Simulation summary

MS-B86bl run on BeZnGe2N4 (I-4), Pb substituting for Ge (site 2 of 2), 1 in 10 (remark: doubtful: it includes the strain energy of another functional's geometry) finished: substitution energy = 3.3 eV
LDA run on In7P5Sb2 (Cm), Zn substituting for In (site 6 of 7), 1 in 21 (remark: doubtful) finished: net spin moment of the cell = 0.000 μB, largest spin moment on one atom = 0.000 μB
r2SCAN run on Co3Pd2 (P-6m2, No. 187), Ir atom occupying a Co lattice site (site 2 of 4), 5.56% Ir doping finished: lattice constant a = 2.647 Å, lattice constant c = 21.09 Å, mean distance from the doped site to its 12 nearest neighbours = 2.667 Å, change in volume per atom = 0.815 %
r2SCAN run on Hg3Zn2Se2Te3 (Cm, No. 8), (010) surface plane, 8.7 Å thick finished: ionization energy = 5.4 eV
r2SCAN run on Y4C5 (Pbam, No. 55), P atom occupying a C lattice site (site 1 of 3), on 1 of 20 sublattice sites finished: lattice constant a = 6.640 Å, lattice constant b = 11.94 Å, lattice constant c = 3.721 Å, mean distance from the doped site to its 6 nearest neighbours = 2.660 Å, change in volume per atom = 1.786 %
HSEsol run on Hf2Sb (I4/mmm, No. 139) finished: computed band gap = 0.0 eV
r2SCAN run on Rh5Sn3 (Cmmm, No. 65), Sb atom occupying a Sn lattice site (8-fold site), on 1 of 12 sublattice sites finished: substitution energy = 0.1 eV
PBEsol run on CaLa2O2 (I4/mmm, No. 139) finished: elastic constant C33 = 35.08 GPa, elastic constant C44 = 8.03 GPa, Poisson's ratio (Hill average) = 0.276, longitudinal speed of sound in a polycrystal = 3.640 km/s, transverse speed of sound in a polycrystal = 2.025 km/s, elastic Debye temperature = 216.4 K
LDA run on HfZrSn2S8 (P2/m, No. 10) finished: computed gap between filled and empty levels = 0.000 eV
HSE12 run on chalcopyrite-type CuPN2 finished: computed widest gap near the Fermi level = 3.744 eV, computed gap between filled and empty levels = 3.744 eV
r2SCAN run on Nb5W2 (I4/mmm, No. 139), neutral Nb vacancy (site 1 of 3), 35-atom cell, W-rich growth conditions finished: formation energy = 3.0 eV
SCAN run on Sn3Ge4Si5 (Cm, No. 8), Sb atom occupying a Sn lattice site (next to 2 Ge, 1 Si and 1 Sn), on 1 of 6 sublattice sites finished: density of states within about 0.4 eV of the Fermi level = 0.205 states/eV per atom